Calculated properties

Q: What does r2SCAN shifted to the HSE06 gap + SOC give for PoCl (C2/m)?
A: The n$_{b}$(589 nm) is 3.72, the refractive index n in the crystallographic c direction at λ = 589 nm is 3.25 and the refractive index at 589 nm normal to the bc plane is 4.45.

Task: estimate the r2SCAN+U+rVV10 shifted to the HSE06 gap result for MnPoI$_{6}$ (P-31m, trigonal).
Answer: refractive index at 589 nm (E ⊥ c) 2.90 and refractive index n in the crystallographic c direction at λ = 589 nm 3.01

Q: What does r2SCAN shifted to the HSE06 gap give for TiRhSn (Cm, monoclinic)?
A: The refractive index at 23° from [001] at a wavelength of 589 nm is 4.39, the refractive index at 589 nm in a direction 53° from the a axis is 5.30 and the n$_{b}$(589 nm) is 5.55.

Task: estimate the r2SCAN+rVV10 shifted to the HSE06 gap result for C$_{9}$H$_{13}$NO$_{4}$ (Cc, monoclinic).
Answer: n$_{b}$(589 nm) 1.67, refractive index at 589 nm in a direction 27° from the a axis 1.70 and refractive index at 53° from [001] at a wavelength of 589 nm 1.90